Relaxed structures from a DFT study of randomly placed Ag atoms on Ru sites in Ru (P63/mmc); 3.1 per 100 lattice sites

They can include metastable forms, forms that only their symmetry keeps from distorting, and reference structures, such as a clean host or a free molecule. Many lattices were held, and may come from another functional. Learned potentials proposed many of the starting structures, and made any amorphous part.

A periodic cell (6 Ag and 186 Ru atoms), relaxed in PBEsol with the lattice free:
192
Lattice="5.3792 -9.3168 -8.5031 10.7572 0.0005 8.5019 -5.3798 -9.3169 8.5028" pbc="T T T"
Ru 5.371 -10.871 -5.37
Ru 6.725 -8.521 -5.359
Ru 4.03 -8.545 -5.319
Ru 5.352 -12.457 -3.181
Ru 2.689 -12.423 -3.195
Ru 3.995 -10.094 -3.18
Ag 6.719 -10.104 -3.186
Ru 2.688 -7.765 -3.21
Ru 5.34 -7.714 -3.248
Ru 8.103 -7.708 -3.239
Ru 4.035 -5.442 -3.199
Ru 9.441 -10.084 -3.129
Ru 2.692 -15.531 -1.074
Ru 1.341 -13.202 -1.063
Ru 6.724 -13.195 -1.069
Ru 2.685 -10.875 -1.057
Ru 10.768 -10.875 -1.054
Ru 1.369 -8.55 -1.12
Ru 3.984 -8.534 -1.078
Ru 9.446 -8.536 -1.061
Ru 12.092 -8.523 -1.052
Ru 2.709 -6.253 -1.064
Ru 5.358 -6.175 -1.067
Ru 8.095 -6.172 -1.057
Ag 1.349 -3.876 -1.063
Ru 4.076 -3.893 -1.089
Ru 4.035 -13.196 -1.048
Ru 5.343 -10.925 -1.002
Ru 8.104 -10.914 -0.997
Ag 6.719 -8.525 -1.048
Ru 6.724 -5.458 1.044
Ru 5.376 -3.124 1.01
Ru -0.005 -17.071 1.053
Ru 2.689 -17.074 1.051
Ru 4.035 -14.756 1.061
Ru 6.726 -14.753 1.065
Ru 1.35 -14.748 1.065
Ru 0.001 -12.426 1.055
Ru 2.681 -12.412 1.068
Ru 5.375 -12.436 1.082
Ru 8.073 -12.435 1.082
Ru 10.753 -12.424 1.077
Ru 1.365 -10.129 1.065
Ru 4.032 -10.086 1.067
Ru 6.726 -10.117 1.109
Ru 9.418 -10.089 1.063
Ru 12.099 -10.083 1.071
Ru 14.787 -10.082 1.067
Ag 0 -7.775 1.07
Ru 2.728 -7.773 1.077
Ru 5.344 -7.759 1.126
Ru 8.098 -7.753 1.125
Ru 10.76 -7.763 1.07
Ru 13.451 -7.763 1.056
Ru 1.36 -5.419 1.113
Ru 4.027 -5.437 1.058
Ru 9.419 -5.437 1.057
Ru -0.018 -3.103 1.111
Ru 2.703 -3.111 1.118
Ru 1.34 -0.776 1.055
Ru 6.727 -3.938 3.127
Ru 9.426 -3.891 3.127
Ru 2.673 -1.554 3.139
Ru 4.015 -17.825 3.178
Ru -0.007 -15.513 3.171
Ru 2.699 -15.528 3.171
Ru 5.381 -15.521 3.19
Ru 8.064 -15.536 3.19
Ru -1.342 -13.196 3.176
Ru 1.342 -13.193 3.185
Ru 4.032 -13.201 3.186
Ru 6.726 -13.2 3.189
Ru 9.416 -13.195 3.195
Ru 12.099 -13.203 3.2
Ru -0.001 -10.864 3.192
Ru 2.693 -10.869 3.189
Ru 5.377 -10.877 3.202
Ru 8.072 -10.876 3.206
Ru 10.758 -10.867 3.188
Ru 13.437 -10.868 3.188
Ru 1.359 -8.556 3.244
Ru -1.364 -8.547 3.24
Ru 4.035 -8.546 3.208
Ru 6.722 -8.542 3.178
Ru 9.421 -8.55 3.196
Ru 12.1 -8.542 3.187
Ru -0.001 -6.197 3.246
Ru 2.691 -6.21 3.192
Ru 5.37 -6.209 3.196
Ru 8.062 -6.19 3.2
Ru 10.759 -6.216 3.172
Ru 13.449 -6.213 3.177
Ru -1.355 -3.88 3.198
Ru 1.343 -3.873 3.2
Ru 4.022 -3.922 3.187
Ag 5.397 -1.56 3.188
Ru 5.393 -17.09 5.304
Ru 8.076 -17.079 5.323
Ru 1.345 -14.755 5.305
Ru 4.027 -14.749 5.306
Ru 6.726 -14.746 5.313
Ru 9.411 -14.748 5.314
Ru 12.106 -14.748 5.316
Ru -2.692 -12.404 5.26
Ru 0.008 -12.417 5.291
Ru 2.689 -12.422 5.323
Ru 5.379 -12.418 5.313
Ru 8.071 -12.424 5.317
Ru 10.756 -12.422 5.323
Ru -1.343 -10.099 5.308
Ru 1.348 -10.098 5.32
Ru 4.034 -10.1 5.306
Ru 6.719 -10.095 5.313
Ru 9.407 -10.099 5.306
Ru 12.117 -10.106 5.311
Ru -2.698 -7.763 5.313
Ru -0.005 -7.763 5.319
Ru 2.692 -7.766 5.324
Ru 5.385 -7.758 5.32
Ru 8.065 -7.766 5.303
Ru 10.75 -7.76 5.311
Ru 6.703 -5.475 5.319
Ru 9.43 -5.464 5.311
Ru -1.345 -5.419 5.324
Ru 1.343 -5.437 5.329
Ru 4.028 -5.429 5.321
Ru 12.098 -5.448 5.251
Ru 2.726 -3.152 5.317
Ag 8.049 -3.093 5.298
Ru 10.777 -3.094 5.26
Ru 5.329 -3.133 5.377
Ru 6.706 -0.72 5.37
Ru 9.425 -17.865 7.447
Ru 5.375 -15.529 7.43
Ru 8.069 -15.517 7.432
Ru 10.755 -15.525 7.433
Ru 1.333 -13.2 7.428
Ru 4.034 -13.209 7.432
Ru 6.727 -13.197 7.443
Ru 9.414 -13.196 7.43
Ru -0.007 -10.874 7.442
Ru 2.7 -10.869 7.428
Ru 5.378 -10.865 7.445
Ru 8.063 -10.876 7.433
Ru 10.754 -10.862 7.438
Ru -2.671 -10.83 7.429
Ru -4.037 -8.535 7.446
Ru -1.353 -8.549 7.435
Ru 1.349 -8.535 7.432
Ru 4.038 -8.537 7.444
Ru 6.719 -8.545 7.427
Ru 9.395 -8.537 7.391
Ru 2.686 -6.217 7.445
Ru 8.067 -6.211 7.444
Ru 10.738 -6.229 7.394
Ru 10.729 -1.513 7.43
Ru 0.002 -6.21 7.453
Ru 5.374 -6.221 7.451
Ru 4.016 -3.887 7.468
Ru 6.725 -3.903 7.497
Ru 9.382 -3.884 7.476
Ru 8.073 -1.529 7.497
Ru 5.38 -12.421 9.546
Ru -1.354 -10.081 9.52
Ru 1.361 -10.076 9.506
Ru 4.04 -10.087 9.547
Ru 6.723 -14.754 9.553
Ru 9.409 -14.751 9.562
Ru 2.685 -12.425 9.566
Ru 8.073 -12.407 9.559
Ru 6.725 -10.096 9.574
Ru 9.388 -10.126 9.554
Ru -0.002 -7.768 9.559
Ru 2.688 -7.759 9.563
Ru 5.395 -7.765 9.571
Ru 8.03 -7.766 9.566
Ru 4.03 -5.44 9.57
Ru 6.718 -5.439 9.577
Ru 9.396 -5.399 9.57
Ru 8.068 -3.112 9.569
Ru 2.733 -10.841 11.633
Ru 6.731 -13.198 11.681
Ru 5.358 -10.864 11.681
Ru 8.073 -10.864 11.679
Ru 1.368 -8.505 11.682
Ru 4.035 -8.532 11.682
Ru 6.723 -8.54 11.69
Ru 5.383 -6.21 11.701
Ru 8.072 -6.212 11.686
Ru 6.723 -10.094 13.818
Ru 4.057 -10.05 13.808
Ru 5.372 -7.769 13.807

A periodic cell (6 Ag and 186 Ru atoms), relaxed in PBEsol with the lattice free:
192
Lattice="-8.0649 9.3114 -4.2522 -2.6869 4.6566 12.756 10.7582 9.3162 0.0011" pbc="T T T"
Ru -6.721 8.537 -3.191
Ru -5.376 10.86 -3.183
Ru -2.696 10.876 -3.197
Ru -4.005 13.152 -3.185
Ru -1.341 13.195 -3.178
Ru -0.003 15.513 -3.182
Ru 2.695 15.527 -3.179
Ru 1.357 17.844 -3.194
Ru -4.023 5.439 -1.077
Ru -1.353 5.431 -1.068
Ru -5.379 7.763 -1.058
Ru -2.67 7.769 -1.078
Ru -0.041 7.76 -1.055
Ag 2.676 7.764 -1.067
Ru -6.721 10.099 -1.074
Ru -4.029 10.097 -1.069
Ru -1.34 10.088 -1.065
Ru 1.329 10.128 -1.069
Ru 6.728 10.087 -1.066
Ru -5.366 12.42 -1.064
Ru -2.685 12.417 -1.055
Ru 0.009 12.405 -1.06
Ru 2.684 12.427 -1.061
Ru 5.386 12.417 -1.05
Ru 8.077 12.418 -1.077
Ru 1.352 14.744 -1.067
Ru -1.337 14.756 -1.055
Ru 4.037 14.756 -1.081
Ru 0.019 17.076 -1.114
Ru 2.694 17.076 -1.08
Ru 4.059 10.147 -1.025
Ru -6.751 8.547 1.006
Ru -4.01 8.547 1.006
Ru 5.382 10.857 1.022
Ru 4.021 13.208 1.004
Ru 6.747 13.216 1.005
Ru 5.378 15.502 1.009
Ru 0.002 1.568 1.061
Ru 1.325 3.839 1.07
Ru -1.335 3.885 1.059
Ru -2.678 6.22 1.061
Ru -0.035 6.212 1.053
Ag 2.688 6.191 1.073
Ru 5.413 6.187 1.059
Ru -1.348 8.542 1.066
Ru 6.741 8.541 1.076
Ru 1.307 8.591 1.118
Ru 4.06 8.58 1.093
Ru -8.066 10.867 1.058
Ru -5.378 10.856 1.063
Ru -2.692 10.871 1.056
Ru 0.015 10.867 1.064
Ru 2.691 10.866 1.068
Ru 8.07 10.878 1.065
Ru -6.726 13.185 1.068
Ru -4.025 13.196 1.071
Ru -1.341 13.197 1.057
Ru 1.335 13.213 1.061
Ru -2.703 15.481 1.078
Ru 0.028 15.488 1.058
Ru 2.695 15.535 1.053
Ag -1.339 17.842 1.077
Ru 1.388 17.854 1.058
Ru 5.369 7.747 3.139
Ru 6.748 10.076 3.143
Ru -0.014 3.104 3.194
Ru -3.999 5.44 3.188
Ru -1.34 5.435 3.192
Ru 1.324 5.418 3.247
Ru 4.053 5.417 3.248
Ag -5.374 7.772 3.184
Ru -2.647 7.753 3.192
Ru -0.011 7.757 3.195
Ru 2.698 7.786 3.228
Ru -6.744 10.124 3.191
Ru -4.007 10.125 3.185
Ru -1.343 10.097 3.184
Ru 1.341 10.096 3.201
Ru 4.027 10.058 3.208
Ru 9.418 10.09 3.188
Ru -8.057 12.402 3.199
Ru -5.373 12.414 3.181
Ru -2.694 12.405 3.185
Ru 0.018 12.422 3.198
Ru 2.66 12.435 3.184
Ag 5.387 12.425 3.185
Ru 8.106 12.443 3.176
Ru -4.029 14.739 3.2
Ru 1.35 14.741 3.196
Ru -1.338 14.758 3.193
Ru 4.005 14.755 3.196
Ru -2.707 17.053 3.242
Ru 0.035 17.064 3.247
Ru 2.657 17.068 3.202
Ru 1.347 19.405 3.188
Ru -1.347 3.874 5.326
Ru -2.688 6.216 5.32
Ru -0.001 6.21 5.326
Ru 2.688 6.209 5.31
Ru -1.346 8.537 5.311
Ru 1.355 8.539 5.328
Ru 3.994 8.532 5.332
Ru -8.071 10.868 5.315
Ru -5.376 10.861 5.312
Ru -2.688 10.866 5.323
Ru -0.001 10.861 5.313
Ru 2.692 10.863 5.301
Ru 8.088 10.91 5.315
Ru -9.401 13.194 5.314
Ru -6.723 13.192 5.318
Ru -4.034 13.188 5.317
Ru -1.35 13.195 5.298
Ru 1.343 13.196 5.328
Ru -5.374 15.513 5.307
Ru -2.69 15.506 5.331
Ru -0.001 15.522 5.319
Ru 2.698 15.539 5.31
Ru -1.341 17.848 5.311
Ru -4.04 17.855 5.326
Ru 1.35 17.857 5.328
Ru 0.007 20.185 5.324
Ru -4.015 8.546 5.366
Ru 5.364 10.881 5.376
Ru 4.037 13.189 5.37
Ru 6.746 13.204 5.377
Ru 5.378 15.501 5.373
Ru 4.023 17.864 5.364
Ru -1.342 5.439 7.441
Ru 1.341 5.431 7.445
Ru -5.38 7.76 7.431
Ru -2.681 7.756 7.447
Ru 0.002 7.755 7.441
Ru 2.69 7.753 7.445
Ru -6.724 10.094 7.441
Ru -4.033 10.093 7.447
Ru -1.346 10.079 7.424
Ru 1.354 10.088 7.44
Ru 4.045 10.076 7.447
Ru -8.065 12.418 7.449
Ru -5.381 12.418 7.431
Ru -2.696 12.414 7.426
Ru -0.017 12.405 7.399
Ru 2.705 12.403 7.394
Ru 5.387 12.42 7.444
Ru -6.716 14.741 7.44
Ru -4.03 14.74 7.442
Ru -1.334 14.752 7.43
Ru 1.35 14.77 7.379
Ru -5.377 17.076 7.437
Ru -2.681 17.07 7.436
Ru 0.002 17.079 7.435
Ru 2.689 17.082 7.449
Ru 1.347 19.41 7.429
Ru 0.015 21.735 7.44
Ru 6.734 10.106 7.502
Ru 8.078 12.426 7.461
Ru 4.024 14.745 7.453
Ru 6.732 14.749 7.459
Ru -1.333 19.403 7.453
Ru -0.02 10.809 9.523
Ru -1.408 13.208 9.505
Ru -2.691 6.202 9.564
Ru -0.001 6.203 9.577
Ru -4.035 8.535 9.562
Ru -1.346 8.532 9.551
Ru 1.351 8.519 9.56
Ru 2.719 10.835 9.553
Ru -8.063 10.87 9.568
Ru -5.378 10.872 9.559
Ru -2.692 10.871 9.561
Ru 5.378 10.872 9.573
Ru -6.721 13.191 9.565
Ru -4.024 13.183 9.556
Ag 1.359 13.202 9.557
Ru 4.081 13.195 9.573
Ru 6.711 13.194 9.574
Ru -2.688 15.526 9.561
Ru 5.383 15.527 9.569
Ru -0.017 15.561 9.584
Ru 2.717 15.564 9.554
Ru -1.331 17.838 9.562
Ru 1.344 17.849 9.569
Ru 4.03 17.844 9.565
Ru -1.384 10.035 11.643
Ru 1.389 10.039 11.633
Ru -1.347 5.431 11.686
Ru -2.682 7.763 11.687
Ru 0.004 7.763 11.696
Ru 4.052 10.084 11.698
Ru 5.377 12.418 11.694
Ru 6.727 14.744 11.715
Ru 2.758 12.405 11.755

A periodic cell (6 Ag and 186 Ru atoms), relaxed in PBEsol with the lattice free:
192
Lattice="1.3458 -2.3261 12.7521 -12.1077 -6.9883 -0.0023 6.7214 -11.6396 -4.2515" pbc="T T T"
Ru -5.375 -17.073 -3.206
Ru -2.693 -17.076 -3.191
Ru 1.349 -14.756 -3.189
Ru -4.041 -14.742 -3.183
Ru -1.36 -14.745 -3.2
Ru -0.021 -12.409 -3.209
Ru 2.664 -12.408 -3.246
Ru 5.389 -12.417 -3.241
Ru 4.027 -10.09 -3.175
Ru -4.039 -17.853 -1.074
Ru -5.39 -15.532 -1.064
Ru -2.697 -15.519 -1.08
Ru -0.021 -15.545 -1.12
Ru -6.727 -13.194 -1.069
Ru -4.043 -13.192 -1.069
Ru -1.341 -13.193 -1.067
Ru 1.286 -13.175 -1.12
Ag 4.021 -13.187 -1.059
Ru -8.076 -10.869 -1.066
Ru -5.39 -10.878 -1.074
Ru -2.693 -10.861 -1.074
Ru -0.013 -10.865 -1.075
Ru 2.647 -10.834 -1.121
Ru 5.422 -10.835 -1.107
Ru -4.054 -8.55 -1.106
Ru -6.735 -8.542 -1.076
Ru -1.332 -8.546 -1.125
Ru 1.355 -8.549 -1.067
Ru 4.034 -8.517 -1.117
Ru -2.689 -6.188 -1.117
Ru -0.006 -6.203 -1.068
Ru 2.686 -6.203 -1.069
Ru 1.343 -3.881 -1.059
Ru -4.067 -10.145 1.01
Ru -8.068 -7.772 1.049
Ru -5.446 -7.756 1.011
Ru -6.737 -5.433 1.046
Ru -4.052 -5.411 1.05
Ru -2.688 -3.129 1.006
Ru -5.342 -17.071 1.051
Ru -2.706 -17.066 1.054
Ru -4.031 -14.751 1.061
Ru -6.718 -14.721 1.068
Ru -1.39 -14.747 1.061
Ag 1.341 -14.739 1.06
Ru -8.077 -12.427 1.057
Ru -5.398 -12.424 1.054
Ru -2.695 -12.422 1.05
Ru -0.035 -12.374 1.059
Ru 2.654 -12.4 1.117
Ru 5.412 -12.448 1.11
Ru -9.421 -10.09 1.053
Ru -6.731 -10.091 1.062
Ru -1.317 -10.134 1.075
Ru 1.293 -10.084 1.066
Ag 4.033 -10.095 1.062
Ru -10.756 -7.77 1.068
Ag -2.679 -7.765 1.053
Ru 0.044 -7.756 1.056
Ru 2.659 -7.722 1.06
Ru -1.32 -5.401 1.052
Ru 1.358 -5.443 1.062
Ru -0.014 -3.106 1.057
Ru -4.035 -17.833 3.14
Ru 6.72 -13.202 3.147
Ru -4.041 -3.925 3.143
Ru -1.354 -17.848 3.191
Ru -5.39 -15.521 3.18
Ru -2.696 -15.52 3.186
Ru -0.02 -15.532 3.239
Ru 2.698 -15.539 3.239
Ru -6.718 -13.184 3.188
Ru -4.038 -13.189 3.188
Ru -1.359 -13.187 3.192
Ru 1.329 -13.177 3.247
Ru 4.023 -13.188 3.176
Ru -8.072 -10.866 3.184
Ru -5.404 -10.904 3.186
Ru -2.676 -10.899 3.183
Ru -0.005 -10.864 3.202
Ru 2.674 -10.859 3.247
Ru -9.413 -8.536 3.182
Ru -6.765 -8.541 3.189
Ag -4.046 -8.543 3.197
Ru -1.285 -8.545 3.246
Ru 1.344 -8.533 3.197
Ru 4.035 -8.516 3.237
Ru -8.065 -6.211 3.19
Ru -5.398 -6.159 3.171
Ru -2.661 -6.153 3.233
Ru -0.003 -6.197 3.185
Ru 2.696 -6.208 3.197
Ru -1.318 -3.922 3.19
Ru 1.346 -3.879 3.196
Ru 0.044 -1.554 3.173
Ru 5.399 -10.867 3.253
Ag -4.035 -19.403 5.313
Ru -0.008 -17.078 5.316
Ru -5.397 -17.041 5.315
Ru -2.679 -17.039 5.314
Ru -6.719 -14.752 5.319
Ru -4.044 -14.752 5.31
Ru -1.364 -14.755 5.32
Ru 1.336 -14.744 5.302
Ru 4.037 -14.742 5.315
Ru -8.073 -12.414 5.309
Ru -5.385 -12.42 5.317
Ru -2.693 -12.416 5.309
Ru -0.011 -12.408 5.319
Ru 2.697 -12.419 5.32
Ru 5.337 -12.423 5.328
Ru -9.407 -10.099 5.305
Ru -6.725 -10.092 5.304
Ru -1.351 -10.102 5.329
Ru 1.334 -10.09 5.321
Ru 4.034 -10.083 5.307
Ru -10.756 -7.763 5.32
Ru -8.061 -7.754 5.308
Ru 0.015 -7.758 5.322
Ru 2.688 -7.75 5.321
Ru -6.741 -5.457 5.323
Ru -4.018 -5.48 5.331
Ru -1.337 -5.428 5.326
Ru 1.356 -5.434 5.319
Ru -0.018 -3.09 5.302
Ru -4.037 -10.118 5.366
Ru -5.4 -7.746 5.37
Ru -2.676 -7.739 5.355
Ru -2.65 -3.121 5.367
Ru -1.354 -17.849 7.434
Ru -5.385 -15.516 7.437
Ru -2.695 -15.513 7.444
Ru -0.006 -15.521 7.444
Ru 2.675 -15.523 7.43
Ru -6.73 -13.193 7.437
Ru -4.038 -13.193 7.431
Ru -1.349 -13.195 7.434
Ru 1.34 -13.189 7.439
Ru 4.025 -13.183 7.425
Ru -8.066 -10.868 7.427
Ru -5.383 -10.87 7.44
Ru -2.688 -10.868 7.446
Ru 0 -10.862 7.435
Ru 2.691 -10.861 7.45
Ru 5.382 -10.868 7.44
Ru -9.393 -8.553 7.384
Ru -6.726 -8.541 7.44
Ru -4.038 -8.534 7.44
Ru -1.336 -8.536 7.442
Ru 1.35 -8.533 7.441
Ru 4.033 -8.53 7.442
Ru -5.384 -6.199 7.441
Ru 0.009 -6.208 7.427
Ru 2.697 -6.207 7.441
Ru 1.344 -3.871 7.433
Ru -4.042 -17.826 7.493
Ru 6.709 -13.195 7.487
Ru -2.678 -6.209 7.45
Ru -1.335 -3.886 7.456
Ru 4.031 -10.079 9.545
Ru -2.691 -7.762 9.548
Ru -5.388 -17.063 9.565
Ru -6.728 -14.75 9.568
Ru -4.045 -14.747 9.559
Ru -1.35 -14.745 9.571
Ru -8.08 -12.405 9.56
Ru -5.385 -12.42 9.565
Ru -2.703 -12.422 9.552
Ru -0.009 -12.417 9.558
Ru 2.671 -12.412 9.561
Ru -9.395 -10.127 9.563
Ru -6.733 -10.093 9.554
Ru -4.042 -10.091 9.556
Ru -1.348 -10.088 9.561
Ru 1.351 -10.085 9.564
Ru -8.032 -7.764 9.56
Ru -5.394 -7.761 9.561
Ru -0.001 -7.756 9.557
Ru 2.689 -7.76 9.57
Ru -4.033 -5.443 9.575
Ru -1.341 -5.421 9.566
Ru 1.348 -5.433 9.568
Ru -0.021 -3.139 9.559
Ru -8.069 -10.868 11.685
Ru -9.396 -8.55 11.736
Ru -6.72 -8.54 11.692
Ru -4.034 -8.527 11.679
Ru -5.381 -6.207 11.684
Ru -2.696 -6.214 11.68
Ru 0.009 -6.208 11.676
Ru -1.349 -3.878 11.708
Ru 1.353 -3.875 11.678
